[r2SCAN] a regular O atom near the interface of amorphous HfO2 on amorphous InGaZnO4, 6.5 Å into the amorphous InGaZnO4 from interface 2, total charge +1, reaction: O-H → H on another O, sought towards the channel's middle (remark: one path at one site in one model; not checked against measurements): activation barrier in the forward direction = 0.39 eV, reverse barrier = 0.77 eV, reaction energy (negative = exothermic) = -0.38 eV
[HISS] unsaturated Ga bond with As_2O back-bonds near the interface of Al2O3 on cation-terminated In0.5Ga0.5As(001), 0.5 Å into the In0.5Ga0.5As from interface 1, the upper cation-terminated (001) face of In0.5Ga0.5As against Al2O3, total charge 0, reaction: Ga• + H2O → Ga-OH + H (remark: one path at one site in one model; the dangling bond's spin starts on another atom; the released atom ends up bonded, not free; the reactants have a lower arrangement; not checked against measurements): activation barrier in the forward direction = 1.10 eV
[r²SCAN+rVV10] silicon dangling bond with two O back-bonds and one Si back-bond near the SiO2/Si(001) interface (model no. 2), 0.9 Å into the amorphous SiO2 from interface 1, total charge 0, reaction: Si• + HCl → Si-Cl + H (remark: one path at one site in one model; a route with other bond changes is lower; not checked against measurements): activation barrier in the forward direction = 0.62 eV, reverse barrier = 0.41 eV
[HISS] near-interface regular oxygen atom, a-SiO2 on a-InGaZnO4, 5.6 Å into the amorphous SiO2 from interface 2, total charge +1, reaction: among the atoms of O-H, a step that breaks O-H and forms O-H (remark: one path at one site in one model; a more direct path may be much lower; not checked against measurements): activation barrier in the forward direction = 0.50 eV, reverse barrier = 0.05 eV
[RPBE] Si₂Ge-back-bonded Ge dangling bond near the interface of SiO2 with strain-free Si0.5Ge0.5(001), 0.9 Å into the Si0.5Ge0.5 from interface 1, total charge 0, reaction: Ge• + HF → Ge-F + H (remark: one path at one site in one model; the released atom ends up bonded, not free; not checked against measurements): activation barrier in the forward direction = 1.15 eV
[HSE06] vacant oxygen site near the boundary between (11-20)-oriented ZnO and its amorphous Al2O3 overlayer, 2.3 Å into the ZnO from interface 1, total charge +1, reaction: H in the O vacancy → the vacancy + H on a nearby anion (remark: one path at one site in one model; not checked against measurements): activation barrier in the forward direction = 1.60 eV
[HISS] 2Si+1Al-backed N dangling-bond trap near Si3N4 on polar-face Al0.25Ga0.75N, 1.2 Å into the amorphous Si3N4 from interface 1, the metal face, (0001), of Al0.25Ga0.75N against Si3N4, total charge +1, reaction: N-H + H on an anion → bare N + H2 (remark: one path at one site in one model; an end point may not be fully relaxed; more than one step, with one saddle converged; a lower spin state wasn't relaxed; not checked against measurements): activation barrier in the forward direction = 5.55 eV
[r²SCAN+rVV10] an O vacancy near the interface of amorphous Al2O3 on amorphous InGaZn4O7, 0.2 Å into the amorphous Al2O3 from interface 1, total charge 0, reaction: the O vacancy + H2 → 2 H on its cations (remark: one path at one site in one model; not checked against measurements): activation barrier in the forward direction = 0.62 eV, reverse barrier = 1.41 eV, reaction energy (negative = exothermic) = -0.79 eV
[RPBE] near-interface oxygen vacancy in a-Al2O3/a-InGa3Zn2O8, 0.7 Å into the amorphous Al2O3 from interface 1, total charge 0, reaction: the O vacancy + H2 → 2 H on its cations (remark: one path at one site in one model; the reactants have a lower arrangement; not checked against measurements): activation barrier in the forward direction = 0.34 eV, reaction energy (negative = exothermic) = -1.59 eV
[RPBE] regular Ga-O bond near the interface of Al2O3 on Ga-terminated GaAs(001), 0.6 Å into the amorphous Al2O3 from interface 1, the upper cation-terminated (001) face of GaAs against Al2O3, total charge 0, reaction: Ga-O + H2 → Ga-H + H-O (remark: one path at one site in one model; not checked against measurements): activation barrier in the forward direction = 0.96 eV, reverse barrier = 0.33 eV, reaction energy (negative = exothermic) = 0.64 eV
[r²SCAN+rVV10] V_O near the interfaces of SiO2 on the two polar faces of 4H-SiC, 0.9 Å into the amorphous SiO2 from interface 1, the Si face, (0001), of 4H-SiC against SiO2, total charge 0, reaction: Si-Si + H2O → Si-OH + H-Si (remark: one path at one site in one model; the bonds that change differ from those named; an end point may not be fully relaxed; more than one step, with one saddle converged; not checked against measurements): activation barrier in the forward direction = 1.96 eV, reverse barrier = 2.16 eV
[r2SCAN] a Si dangling bond (backed by three N) near the interface of Si3N4 on the polar faces of GaN, 5.1 Å into the amorphous Si3N4 from interface 2, the N face, (000-1), of GaN against Si3N4, total charge 0, reaction: Si-H + H′2 → Si-H′ + HH′ (remark: one path at one site in one model; a route with other bond changes is lower; not checked against measurements): activation barrier in the forward direction = 2.70 eV, reverse barrier = 2.70 eV
[r²SCAN+rVV10] a Si dangling bond (backed by two Si and one Ge) near the interface of nitrided SiO2 on Si0.75Ge0.25(110) strained to Si, 0.9 Å into the Si0.75Ge0.25 from interface 2, total charge 0, reaction: Si• + H2 → Si-H + H (remark: one path at one site in one model; the released atom ends up bonded, not free; the same calculation in HSE06 missed its lab check): activation barrier in the forward direction = 0.91 eV, reverse barrier = 0.57 eV, reaction energy (negative = exothermic) = 0.34 eV
[r2SCAN] a Si dangling bond (backed by three C) near the interface of Al2O3 on 4H-SiC(0001), 0.9 Å into the 4H-SiC from interface 1, the Si face, (0001), of 4H-SiC against Al2O3, total charge +1, reaction: among the atoms of Si-H + H in a bond of the channel, a step that breaks C-H, Si-H and Al-O and forms O-H (remark: one path at one site in one model; a more direct path may be much lower; not checked against measurements): activation barrier in the forward direction = 0.67 eV, reverse barrier = 2.17 eV
[HSE06] •Ge≡Ge3 defect near the Al2O3/Ge(001) interface, 0.6 Å into the Ge from interface 2, the lower (001) face of Ge against Al2O3, total charge +1, reaction: Ge-H + H on an anion → bare Ge + H2 (remark: one path at one site in one model; a doubtful saddle; no saddle lies above both ends; the path dips below its start; the reactants have a lower arrangement; not checked against measurements): activation barrier in the forward direction = 2.11 eV
[r2SCAN] a regular Ge-Ge bond near the interface of GeO2 on Ge(001), 1.1 Å into the Ge from interface 1, total charge 0, reaction: Ge-Ge + HF → Ge-F + H-Ge (remark: one path at one site in one model; more than one step, with one saddle converged; not checked against measurements): activation barrier in the forward direction = 2.47 eV, reverse barrier = 1.21 eV
[HISS] O vacancy near the monoclinic-HfO2(001)/amorphous-SiO2 interface, 0.2 Å into the monoclinic HfO2 from interface 1, total charge +2, reaction: H in the O vacancy + H on a nearby anion → the vacancy + H2 (remark: one path at one site in one model; the bonds that change differ from those named; may include a change elsewhere in the stack; more than one step, with one saddle converged; not checked against measurements): activation barrier in the forward direction = 2.74 eV, reverse barrier = 4.32 eV
[r2SCAN] Si_2O≡Si dangling bond near the Si(001)/HfO2 interface, 0.6 Å into the Si from interface 2, the lower (001) face of Si against HfO2, total charge +1, reaction: Si-H + H on an anion → bare Si + H2 (remark: one path at one site in one model; the reactants have a lower arrangement; the same calculation in HSE06 missed its lab check): activation barrier in the forward direction = 1.50 eV, reaction energy (negative = exothermic) = 1.45 eV
[r2SCAN] regular In–O bond near the interface between amorphous InGaZn4O7 and amorphous HfO2 on top of it, 0.7 Å into the amorphous InGaZn4O7 from interface 2, total charge 0, reaction: among the atoms of In-O + HF, a step that breaks Ga-F, Zn-O, Zn-O, Zn-O, O-Hf, Hf-O, Hf-O and O-H and forms Zn-F, Zn-O, Zn-O, O-Hf, O-Hf, Hf-O, Hf-O and O-H (remark: one path at one site in one model; a more direct path may be much lower; an end point may not be fully relaxed; may include a change elsewhere in the stack; more than one step, with one saddle converged; not checked against measurements): activation barrier in the forward direction = 1.11 eV, reverse barrier = 0.95 eV
[r2SCAN] a Si dangling bond (backed by two Ge and one Si) near the interface of HfO2/SiO2 on Si0.75Ge0.25(001) strained to Si, 0.6 Å into the Si0.75Ge0.25 from interface 4, the lower (001) face of Si0.75Ge0.25 against SiO2, total charge 0, reaction: Si-H → bare Si + H on a nearby anion (remark: one path at one site in one model; the same calculation in HSE06 missed its lab check): activation barrier in the forward direction = 2.32 eV
[r2SCAN] near-interface oxygen vacancy in a-HfO2/a-In3GaZn2O8, 0.5 Å into the amorphous In3GaZn2O8 from interface 1, total charge +1, reaction: H in the O vacancy → the vacancy + H on a nearby anion (remark: one path at one site in one model; not checked against measurements): activation barrier in the forward direction = 1.40 eV
[r2SCAN] •Ge≡Ge3 defect near the SiO2/Ge(001) interface, 0.7 Å into the Ge from interface 1, total charge +1, reaction: Ge-H + H on an anion → bare Ge + H2 (remark: one path at one site in one model; the reactants have a lower arrangement; not checked against measurements): activation barrier in the forward direction = 0.51 eV, reaction energy (negative = exothermic) = 0.25 eV
[LC-ωPBE] an N dangling bond (backed by two Si) near the interface of Si3N4 on Si(001), 0.5 Å into the amorphous Si3N4 from interface 2, total charge 0, reaction: N• + H2 → N-H + H (remark: one path at one site in one model; the released atom ends up bonded, not free; a carrier stays in the bands, so the reacting atoms have another charge; not checked against measurements): activation barrier in the forward direction = 0.35 eV, reverse barrier = 1.89 eV, reaction energy (negative = exothermic) = -1.54 eV
[r2SCAN] near-interface oxygen vacancy in a-HfO2/a-In2O3, 1.3 Å into the amorphous In2O3 from interface 1, total charge +2, reaction: H in the O vacancy + H on a nearby anion → the vacancy + H2 (remark: one path at one site in one model; the reactants have a lower arrangement; not checked against measurements): activation barrier in the forward direction = 0.49 eV, reaction energy (negative = exothermic) = 0.27 eV
[r²SCAN+rVV10] regular Hf-O bond near the interface of HfO2/nitrided SiO2 on Si(001), 1.1 Å into the amorphous SiO2 from interface 2, the first interface of SiO2 with HfO2, total charge 0, reaction: Hf-O + H2O → Hf-OH + H-O (remark: one path at one site in one model; not checked against measurements): activation barrier in the forward direction = 2.08 eV
[r²SCAN+rVV10] an O dangling bond (backed by two Hf) near the interface of amorphous HfO2 on monolayer WS2, 1.1 Å into the amorphous HfO2 from interface 2, total charge 0, reaction: O-H + H′2 → O-H′ + HH′ (remark: one path at one site in one model; not checked against measurements): activation barrier in the forward direction = 2.77 eV, reverse barrier = 2.77 eV, reaction energy (negative = exothermic) = 0.00 eV
[HISS] O vacancy near the amorphous Al2O3/β-Ga2O3(-201) interface, 6.0 Å into the β-Ga2O3 from interface 1, total charge +1, reaction: H in the O vacancy → the vacancy + H on a nearby anion (remark: one path at one site in one model; not checked against measurements): activation barrier in the forward direction = 2.09 eV, reverse barrier = 0.79 eV, reaction energy (negative = exothermic) = 1.30 eV
[RPBE] Si dangling bond with one Ge, one O and one Si neighbour near the interface of HfO2/SiO2 on (001)-oriented Si0.5Ge0.5 strained to Si, 0.4 Å into the Si0.5Ge0.5 from interface 4, the lower (001) face of Si0.5Ge0.5 against SiO2, total charge 0, reaction: Si-H → bare Si + H in a nearby bond (remark: one path at one site in one model; the bonds that change differ from those named; the same calculation in HSE06 missed its lab check): activation barrier in the forward direction = 2.52 eV, reverse barrier = 0.84 eV, reaction energy (negative = exothermic) = 1.68 eV
[RPBE] a Si dangling bond (backed by two N and one O) near the interface of Si4O5N2 on Si(001), 4.1 Å into the amorphous Si4O5N2 from interface 1, total charge 0, reaction: Si-H + H2O → Si-OH + H2 (remark: one path at one site in one model; an end point may not be fully relaxed; more than one step, with one saddle converged; no saddle lies above both ends; not checked against measurements): activation barrier in the forward direction = 0.00 eV, reverse barrier = 2.10 eV